Si (Fd-3m), Te on Si's site at the 90° Shockley partial, Burgers vector 1/6⟨112⟩, line along ⟨110⟩, glide plane (111), core structure: glide set, with the single-period reconstruction, one defect per 15.4 Å of line by DFT-r2SCAN (remark: this method missed its lab check; the clean core has a lower form, which was corrected for) → dislocation binding energy for a Fermi level 0.08 eV above the valence band maximum, positive if attractive 0.70 eV, dislocation binding energy for a Fermi level 0.59 eV above the valence band maximum, positive if attractive 1.41 eV
silicon carbide (#186), fluorine interstitial at the 30-degree C-core basal-plane Shockley partial, 4H polytype, Burgers vector 1/3⟨1-100⟩, line along ⟨11-20⟩, glide plane (0001), core structure: glide set, with its core atoms paired along the line, one defect per 12.3 Å of line by HSE06 on r2SCAN geometries (remark: the same calculation in r2SCAN missed its lab check in Si) → defect–dislocation interaction energy at defect charge q = -1, with attraction counted as positive 3.58 eV, defect–dislocation interaction energy at defect charge q = +1, with attraction counted as positive 3.33 eV
indium phosphide (#216), In vacancy sitting at the P core of a Lomer edge dislocation, Burgers vector 1/2⟨110⟩, line along ⟨110⟩, glide plane (001), core structure: 5/7 ring, one defect per 16.7 Å of line by HSE06 on r2SCAN geometries (remark: the same calculation in r2SCAN missed its lab check in Si; includes the potential of a charged line, which depends on the cell; the crystal between the cell's cores is strongly sheared; a neighbour fills the vacancy at the core or in the bulk) → dislocation binding energy for a Fermi level 0.44 eV above the valence band maximum, positive if attractive 2.28 eV, dislocation binding energy for a Fermi level 0.91 eV above the valence band maximum, positive if attractive 2.28 eV
gallium arsenide (#216), As-core undissociated 60° dislocation with Ge on the Ga site,, Burgers vector 1/2⟨110⟩, line along ⟨110⟩, glide plane (111), core structure: glide set, with a 5/7 ring and a single period, one defect per 16.0 Å of line by DFT-r2SCAN (remark: this method missed its lab check in Si; includes the potential of a charged line, which depends on the cell) → defect–dislocation interaction energy at defect charge q = +1, with attraction counted as positive 0.43 eV
gallium nitride (#186), Ga-site Cd at an a-type TED, Burgers vector 1/3⟨11-20⟩, line along [0001], glide plane (1-100), core structure: 8 ring, one defect per 10.4 Å of line by HSE06 on r2SCAN geometries (remark: the same calculation in r2SCAN missed its lab check in Si; the clean core has a lower form, which was corrected for) → defect–dislocation interaction energy at defect charge q = -1, with attraction counted as positive 1.99 eV, defect–dislocation interaction energy at defect charge q = 0, with attraction counted as positive 2.75 eV